Calculated properties

Y2Pd6B in R-3m; HSE12s; computed band gap: 0.00 eV